DFT results

r²SCAN with HSE06 band edges run on WSi2 contact to N-terminated diamond(001) (remark: this method failed its lab check) finished: electron barrier = 3.14 eV, hole barrier = 2.16 eV